BaTe3O9 (P21/m) was studied in HSE06, where its calculated band-gap energy equals 3.44 eV. Within r2SCAN+rVV10, RbMgWN3 (Cmcm) is found to have a calculated band-gap energy of 0.98 eV. Mg6Zn4In3Te14 (P-3m1) was studied in rev-vdW-DF2, where its V/N equals 31.6 A^3/atom. Within r2SCAN, LaNb3O6 (P63/mcm) is found to have a weighted surface energy of the Wulff shape of 1.74 J m⁻², a Wulff area fraction of the main facet family of 28 %, a flatness of the Wulff polyhedron of 1.07, an elongation of the equilibrium morphology of 1, a Wadell sphericity of the Wulff polyhedron of 0.96 and a formation energy ΔE_f for a 5 nm crystallite of -2.802 eV/atom.